DFT results

| Formula | Symmetry | Theory | Result |
|---|---|---|---|
| monoclinic NbCa₂Li₃O₆ | #12 | HSE06 | theoretical bandgap 5.43 eV |
| rhombohedral YBiB₂O₆ | #148 | r2SCAN | energy spacing of the two uppermost valence bands 0.78 eV |